Simulation summary

Mg2ScPd9 (space group R-3m) | MACE-MPA-0 (machine-learned potential) | elastic constant C44: 12.31 GPa | Voigt-Reuss-Hill Poisson ratio ν_VRH: 0.396 | polycrystalline longitudinal sound velocity: 4.360 km s⁻¹ | S-wave velocity of the polycrystalline material: 1.807 km s⁻¹ | Debye temperature from elastic constants: 234.2 K